First-principles data

Compound	Symmetry	Case	Functional	Remark	Result
bixbyite In2O3	Ia-3	substitutional manganese on the indium site, ground-state configuration in each charge state	r2SCAN	its two charges lie on unlike sites or axes; one charge would lose its carrier to a band; not checked against measurements	(+/0) defect level above the top of the valence band 1.74 eV; linear pressure coefficient of ε(+1/0) − E_VBM 28 meV/GPa; pressure coefficient of E_C − ε(+1/0) 6 meV/GPa
ordered Hf0.5Zr0.5O2	Cmmm	substitutional arsenic on the zirconium site	G0W0@r2SCAN + r2SCAN relaxation energies	the host's gap may be too narrow; not converged with the cell's size; not checked against measurements	(+/−) defect level above the top of the valence band 2.91 eV
α-Al2O3	R-3c	complex of interstitial oxygen and interstitial oxygen, ground-state configuration in each charge state	HSE06	not checked against measurements	(+/0) defect level above the top of the valence band 1.41 eV; linear pressure coefficient of ε(+1/0) − E_VBM 31 meV/GPa; pressure coefficient of E_C − ε(+1/0) 21 meV/GPa
monoclinic O2Zr	P21/c	substitutional silicon on the oxygen site, Wyckoff position 4e, coordinated by 3 Zr and 1 O at an average distance of 2.21 Å	HSE06	a charge may not be stable; the host's gap may be too narrow	(2−/3−) defect level above the top of the valence band 5.15 eV; (2−/3−) defect level below the bottom of the conduction band 0.12 eV; (3−/4−) defect level above the top of the valence band 5.18 eV; (3−/4−) defect level below the bottom of the conduction band 0.08 eV